Calculated properties

| formula | case | functional | remark | solute segregation energy with respect to the most stable solute site in bulk Ru (negative for attraction) [eV] |
|---|---|---|---|---|
| C interstitial at the asymmetric 22° (10 $\bar{9}$ $\bar{1}$ 7)/(5 $\bar{1}$1 6 7) grain boundary in hcp Ru | site ranked 85 of 101 from the most stable by a learned potential, 0.84 solute atoms per nm² | GGA-PBEsol | not checked against measurements | 0.07 |